{"compound": "HfPd₂In", "space_group": "P4/mmm, tetragonal", "system": "+1.5% uniaxial strain parallel to [100]", "method": "MS-PBEl", "density of states within about 0.2 eV of the Fermi level [states/eV per atom]": 0.475, "mean Fermi velocity [10⁵ m/s]": 4.399, "energy relative to the unstrained cell [meV/atom]": 0.944, "uniaxial stress, positive in tension [GPa]": 0.961}
{"compound": "CrWO₄", "space_group": "P1̄, triclinic", "method": "DFT-r2SCAN", "net magnetic moment [μB/atom]": 0.5}
{"compound": "PdAuCu3", "space_group": "C2/c", "system": "+1.5% shear strain between [010] and [100]", "method": "EAM (force field)", "energy relative to the unstrained cell [meV/atom]": 0.408, "shear stress [GPa]": 0.642}
{"compound": "PtPd₂Au", "space_group": "P4/mmm, tetragonal", "system": "(001) biaxial strain, ε = +1%", "method": "DFT (LDA)", "remark": "doubtful", "energy relative to the unstrained cell [meV/atom]": 1.467}
{"compound": "YAgCd", "space_group": "C2/m, monoclinic", "method": "AM05", "remark": "doubtful: it includes the strain energy of another functional's geometry", "formation energy [eV/atom]": -0.3}
{"compound": "TaZrSe₂", "space_group": "P6₃/mmc, hexagonal", "method": "DFT-r2SCAN", "density of states within about 0.2 eV of the Fermi level [states/eV per atom]": 1.047, "shear modulus (Hill average) [GPa]": 34.22, "Young's modulus (Hill average) [GPa]": 91.98, "elastic constant C11 [GPa]": 167.8, "elastic constant C12 [GPa]": 42.19, "elastic constant C13 [GPa]": 46.79}
{"compound": "CoPdAs", "space_group": "F4̄3m, cubic", "method": "r2SCAN+rVV10", "density of states within about 0.2 eV of the Fermi level [states/eV per atom]": 0.797, "mean Fermi velocity [10⁵ m/s]": 3.099}
{"compound": "Ag₂ZnGeSe₂Te₂", "space_group": "C2, monoclinic", "method": "DFT-r2SCAN", "volume [Å³/atom]": 28}